Computed values

When F48 Pd8 Pt7 Ti1 in R$\bar{3}$ is calculated with r2SCAN0, the volume per atom is 13.1 Å^3/atom.